strontium nickel germanide (SrNi2Ge2) in #139 was studied in HSE, where its calculated VBM–CBM gap equals 0.00 eV. Measurements on SrNi2Ge2 (I4/mmm) find a band gap of 0 eV (ThCr2Si2 type, a metal, no gap). Within HISS, gamma-germanium nitride is found to have a calculated VBM–CBM gap of 4.04 eV. manganese aluminum fluoride (MnAlF5) in #71 (ε_biax = +0.8% in the (100) plane) was studied in GGA-PBEsol, where its calculated VBM–CBM gap equals 2.45 eV. Within HISS, cesium strontium bismuth bromide (CsSrBiBr6) in #149 (ε_biax = -0.8% in the (11-20) plane) is found to have a calculated VBM–CBM gap of 4.79 eV. cesium cadmium phosphide (CsCd4P3) in #123 was studied in DD-r²SCANH, where its calculated VBM–CBM gap equals 1.17 eV. the Ni-Cu-Sn compound NiCuSn4 in #123 (shear strain of +3.6% between the [110] and [001] directions) was studied in HSE12s, where its calculated VBM–CBM gap equals 0.00 eV. Within B1WC, ordered Zr0.5Ti0.5GeO4 in #71 is found to have a calculated VBM–CBM gap of 2.84 eV. Within vdW-DF-cx, calcium cadmium zinc telluride (CaCd2Zn2Te5) in #160 (-1.5% [0001] uniaxial strain) is found to have a calculated VBM–CBM gap of 0.84 eV. Within HSE, FeBe3 in P4/mmm (+0.8% uniaxial strain along [110]) (remark: not the ground state; doubtful: it relaxed to a cell whose proportions differ from the given one's by over 8%) is found to have a calculated VBM–CBM gap of 0.00 eV. CuAu-ordered copper indium sulfide in #115 was studied in HSE12s, where its calculated VBM–CBM gap equals 1.35 eV. When CuInS2 (chalcopyrite, I-42d) is measured, the band gap is 1.5 eV. Within RS-DDH, Li5HF4 in #166 (ε_biax = +2% in the (0001) plane) is found to have a calculated VBM–CBM gap of 8.67 eV. ordered Rb0.5K0.5Au2P in #82 was studied in ωB97X, where its calculated VBM–CBM gap equals 4.83 eV. Ge4S7O in #1 was studied in MS1, where its calculated VBM–CBM gap equals 2.37 eV. the La-Rh-Zn compound LaRh2Zn3 in #191 (+1% [1-100] uniaxial strain) was studied in r²SCAN, where its calculated VBM–CBM gap equals 0.00 eV. Within HSE, europium vanadium nickel arsenide (EuVNiAs2) in #119 is found to have a calculated VBM–CBM gap of 0.00 eV. Within r²SCAN+rVV10+SOC, potassium thorium bromide (K2ThBr6) in #162 (+1% [11-20] uniaxial strain) is found to have a calculated VBM–CBM gap of 4.36 eV. Within r²SCAN+SOC, Zr2VAlN2 in Imm2 is found to have a calculated VBM–CBM gap of 0.00 eV. Li7O2I3 in #139 was studied in PBEsol+D3(BJ), where its calculated VBM–CBM gap equals 4.06 eV. Ra2ZnSeO6 in #225 (at the lattice parameters of Ra2ZnTeO6) was studied in GGA-PBEsol, where its calculated VBM–CBM gap equals 0.00 eV. ordered Mg0.75Cd0.25O in #12 (at the lattice parameters of Mg3ZnO4) was studied in HSE, where its calculated VBM–CBM gap equals 4.60 eV. Within HSEsol+SOC, platinum nickel silicide (PtNi2Si2) in #127 is found to have a calculated VBM–CBM gap of 0.00 eV. Within HSE03, TiRuCN in #119 is found to have a calculated VBM–CBM gap of 0.00 eV. Li3Lu2ScPt3Sn3 in #44 was studied in r²SCAN+SOC, where its calculated VBM–CBM gap equals 0.89 eV. Within mBJ, ordered AlAs0.4Sb0.6 in #119 (ε_biax = -2% in the (001) plane) is found to have a calculated VBM–CBM gap of 1.43 eV.